DFT results

Compound & Symmetry & Method & D(E) averaged from about 0.2 eV below to about 0.2 eV above EF [states/eV per atom] & avg. Fermi velocity vF [10⁵ m/s] & Hill shear modulus [GPa] & E_VRH [GPa] & c11 [GPa] & c12 [GPa] \\
\hline
TiFeIrIn & F-43m & DFT (PBEsol) & 0.281 & 2.112 & 91.68 & 240.5 & 311.6 & 163.1 \\